DFT results

The reaction As-As + HCl → As-Cl + H-As of one molecule with one As-As bond in As₂Se₃ glass (scissile homonuclear As–As bond of 2.55 Å, picked for low TS energy, attacked As bound to 2 Se and 1 As, leaving As bound to 1 Se and 2 As at angles of 85° and 101° to the bond) was studied in PBE0-D3(BJ) on r2SCAN+rVV10 geometries (remark: not checked against measurements; a learned potential made the glass), where its ΔE(free molecule + empty glass → pre-reaction complex) equals -0.55 eV.
The reaction B-N + CH3OH → B-OCH3 + H-N of one molecule with one B-N bond in Si₂₈B₂₄N₅₄C₈H₁₀ model of amorphous SiBCN with 8 at.% hydrogen (representative site, bond length 1.44 Å, first shell of attacked B: 2 N + 1 C, first shell of leaving N: 2 B + 1 Si at 117° and 121° to the bond) was studied in r2SCAN+rVV10 (remark: not checked against measurements; the glass is a bond-switching model; other bonds change too; this glass's gap and easiest reactions may be those of defects; counted from a lower form of the glass), where its ΔE(free molecule + empty glass → pre-reaction complex) equals -0.67 eV.
The reaction S-S + H2O → S-OH + H-S of one molecule with one S-S bond in GeS₂ glass (d(S–S) = 2.06 Å, site selected for a low-lying TS, attacked S (1 S + 1 Ge), leaving S (1 S + 1 Ge, at 106° to the bond)) was studied in r2SCAN on r2SCAN+rVV10 geometries (remark: not checked against measurements; a learned potential made the glass), where its ΔE(free molecule + empty glass → pre-reaction complex) equals -0.12 eV.
The reaction B-O + H2S → B-SH + H-O of one molecule with one B-O bond in borophosphosilicate glass with three B and two P to 14 Si (modelled as Si28B6P4O75) (at one 1.35 Å bond picked as typical, with the attacked B bonded to 3 O, and the leaving O to 1 B and 1 Si at an angle of 142° to the bond) was studied in r2SCAN+rVV10 (remark: not checked against measurements; the glass is a bond-switching model), where its ΔE(free molecule + empty glass → pre-reaction complex) equals -0.16 eV.
The reaction Si-O + HBr → Si-Br + H-O of one molecule with one Si-O bond in amorphous SiO_x network with stoichiometry x = 1.75 (represented by Si₄₀O₇₀) (scission of a representative 1.62 Å bond, with 4 O around the attacked silicon and 2 Si subtending 127° at the leaving oxygen) was studied in rev-vdW-DF2 on r2SCAN+rVV10 geometries (remark: not checked against measurements; the glass is a bond-switching model), where its ΔE(free molecule + empty glass → pre-reaction complex) equals -0.05 eV.
The reaction Si-O + H2 → Si-H + H-O of one molecule with one Si-O bond in Zn₂SiO₄ glass (one site chosen for a low-lying TS, bond length 1.6 Å, attacked Si neighbors: 4 O, leaving O neighbors: 1 Si + 1 Zn, Si–O–Zn angle: 109°) was studied in rev-vdW-DF2 on r2SCAN+rVV10 geometries (remark: not checked against measurements; a learned potential made the glass; the search is unsure in glasses with a metal), where its ΔE(free molecule + empty glass → pre-reaction complex) equals 0.12 eV.
The reaction Si-Si + H2S → Si-SH + H-Si of one molecule with one Si-Si bond in hydrogenated amorphous silicon (a-Si:H) containing 10% hydrogen (H₁₂Si₁₀₈ supercell) (at one reaction site screened for a low transition-state energy, with a 2.39 Å bond, first shell of attacked Si: 4 Si, of leaving Si: 4 Si at 94°, 120° and 124° from that bond) was studied in r2SCAN+rVV10 (remark: not checked against measurements; a learned potential made the glass; some cells of the glass have a lower form), where its ΔE(free molecule + empty glass → pre-reaction complex) equals 0.01 eV.
Within r2SCAN+rVV10, the reaction Hf-O + NH3 → Hf-NH2 + H-O of one molecule with one Hf-O bond in Hf₂Si₂O₅N₂ glass (for cleavage of one typical 2.33 Å bond between the attacked Hf center with 5 O and 2 N ligands and a leaving O shared by 1 Si and 2 Hf at 87 and 108 degrees to that bond) (remark: not checked against measurements; a learned potential made the glass; other bonds change too; the search is unsure in glasses with a metal) is found to have a ΔE(free molecule + empty glass → pre-reaction complex) of 0.13 eV.
The reaction P=O + HCl → P(Cl)-OH of one molecule with one P=O bond in PSG with a 1:8 P:Si atomic ratio (modeled as Si₃₂P₄O₇₄) (at a 1.45 Å bond chosen as representative, where the P under attack has four O neighbors at 1.45, 1.57, 1.57 and 1.58 Å and the O of the double bond is bonded to 1 P) was studied in r2SCAN on r2SCAN+rVV10 geometries (remark: not checked against measurements; the glass is a bond-switching model), where its ΔE(free molecule + empty glass → pre-reaction complex) equals 0.02 eV.
The reaction Si-O + H2 → Si-H + H-O of one molecule with one Si-O bond in Si₄O₅N₂ glass (one site selected for a low-lying transition state and product, d(Si–O) = 1.65 Å, ∠Si–O–Si = 91°, attacked Si with 2 O and 2 N neighbors, leaving O with 2 Si) was studied in rev-vdW-DF2 on r2SCAN+rVV10 geometries (remark: not checked against measurements; a learned potential made the glass), where its ΔE(free molecule + empty glass → pre-reaction complex) equals 0.62 eV.
Within rev-vdW-DF2 on r2SCAN+rVV10 geometries, the reaction Ge-Se + HF → Ge-F + H-Se of one molecule with one Ge-Se bond in GeSe₂ glass (local geometry of one site selected for a low transition state: Ge–Se 2.56 Å, Ge–Se–Ge 111°, 2 Se nearest neighbours at the attacked Ge, 2 Ge at the leaving Se) (remark: not checked against measurements; a learned potential made the glass) is found to have a ΔE(free molecule + empty glass → pre-reaction complex) of -0.08 eV.
The reaction Si-O + CH3OH → Si-OCH3 + H-O of one molecule with one Si-O bond in non-crystalline silicon oxycarbide containing 9 atom % C but no H (simulation cell Si₄₂C₁₀O₆₄) (scission of a representative 1.63 Å bond, with 4 O around the attacked silicon and 2 Si subtending 134° at the leaving oxygen) was studied in r2SCAN+rVV10 (remark: not checked against measurements; the glass is a bond-switching model), where its ΔE(free molecule + empty glass → pre-reaction complex) equals -0.68 eV.
The reaction Si-CH3 + CH3OH → Si-OCH3 + CH4 of one molecule with one Si-CH3 bond in porous organosilicate glass (SiCOH) with two methyl groups to three Si (modelled as Si27C18O45H54) (at one 1.84 Å bond picked for a low transition state, with the attacked Si bonded to 3 O and 1 C, and the leaving C to 3 H and 1 Si at angles of 111°, 111° and 112° to the bond) was studied in PBE0-D3(BJ) on r2SCAN+rVV10 geometries (remark: not checked against measurements; the glass is a bond-switching model), where its ΔE(free molecule + empty glass → pre-reaction complex) equals -0.57 eV.
The reaction In-O + H2 → In-H + H-O of one molecule with one In-O bond in In₂O₃ glass (single 2.13 Å bond chosen for low ETS, 5 O around the attacked In and 4 In around the leaving O, whose other bonds make 102°, 112° and 141° with this one) was studied in rev-vdW-DF2 on r2SCAN+rVV10 geometries (remark: not checked against measurements; a learned potential made the glass; other bonds change too; the search is unsure in glasses with a metal; includes a lasting rearrangement of the glass), where its ΔE(free molecule + empty glass → pre-reaction complex) equals 0.99 eV.
Within rev-vdW-DF2 on r2SCAN+rVV10 geometries, the reaction Zr-O + H2 → Zr-H + H-O of one molecule with one Zr-O bond in Zr₂Al₂O₇ glass (one site selected for a low-lying product, d(Zr–O) = 2 Å, ∠Zr–O–Zr = 103° and 126° involving this bond, attacked Zr with 6 O neighbors, leaving O with 3 Zr) (remark: not checked against measurements; a learned potential made the glass; other bonds change too; the search is unsure in glasses with a metal) is found to have a ΔE(free molecule + empty glass → pre-reaction complex) of 0.72 eV.
The reaction Si-O + NH3 → Si-NH2 + H-O of one molecule with one Si-O bond in amorphous HfSiO4 (at one 1.62 Å bond picked as typical, with the attacked Si bonded to 4 O, and the leaving O to 2 Si at an angle of 133° to the bond) was studied in rev-vdW-DF2 on r2SCAN+rVV10 geometries (remark: not checked against measurements; a learned potential made the glass; other bonds change too; the search is unsure in glasses with a metal), where its ΔE(free molecule + empty glass → pre-reaction complex) equals -0.70 eV.
Within r2SCAN on r2SCAN+rVV10 geometries, the reaction Si-O + HCl → Si-Cl + H-O of one molecule with one Si-O bond in densified form of amorphous SiO₂ (scission of a representative 1.62 Å bond, with 4 O around the attacked silicon and 2 Si subtending 139° at the leaving oxygen) (remark: not checked against measurements; the glass is a bond-switching model) is found to have a ΔE(free molecule + empty glass → pre-reaction complex) of 1.05 eV.